Computed values

| crystal | space group | system | functional | remark | pair interaction energy E_int (negative values indicate attraction) [eV] |
|---|---|---|---|---|---|
| Sc6Al2PO11 | P1 | far pair | r2SCAN+rVV10 | doubtful: it includes the strain energy of another functional's geometry | 0.238 |
| BaAl₄SeS₆ | P1 | dopants far apart | SevenNet-0 (machine-learned potential) | - | -0.016 |
| Li5PbNb2O8 | P2 | middle pair | PBEsol | doubtful: the cell, or its vacuum, may be too small for this result | -0.985 |
| Gd₆AsO₈ | P3 | intermediate defect pair | r2SCAN | doubtful: the cells may differ in a second way, such as a distortion that only some of them made, so their differences needn't come from the stated change | -3.741 |
| Cd₆Hg₂PS₇ | Imm2 | dopants far apart | r2SCAN | doubtful | -0.573 |
| Hf₆Zn₅CoN₂ | Ima2 | intermediate defect pair | r2SCAN+SOC | doubtful: it includes the strain energy of another functional's geometry | -0.096 |
| AlPd₁₁Sn₄ | Amm2 | near pair | SG4 | doubtful: it includes the strain energy of another functional's geometry | 0.766 |
| W9Tl2Si16 | P1 | close pair | PBEsol | doubtful | -0.364 |
| PdPt₉Al₆ | Cm | intermediate defect pair | MACE-MPA-0 (machine-learned potential) | - | -0.011 |
| Ir4SeO7 | R-3 | close pair | HSE06 | doubtful: it includes the strain energy of another functional's geometry | -0.690 |
| Zn8CS7 | Cm | close pair | HSE06 | doubtful: it includes the strain energy of another functional's geometry | 0.210 |
| Hf₂ZrTiAsS₇ | P1 | near pair | rev-vdW-DF2 | doubtful: it includes the strain energy of another functional's geometry | -1.115 |
| In3Zn2Ga10P15 | P1 | close pair | PET-OMAD-S (machine-learned potential) | - | 0.448 |
| Pd₇WAl₁₆ | P4/mmm | dopants far apart | revTPSS | doubtful: it includes the strain energy of another functional's geometry | -0.154 |
| K₈Au₂TeCl₅ | Fmm2 | near pair | PET-OMat-S (machine-learned potential) | - | -0.586 |
| Hf₂Sn₂Ge₄SO₁₅ | Cm | dopants far apart | HSE12+SOC | doubtful: it includes the strain energy of another functional's geometry | -0.631 |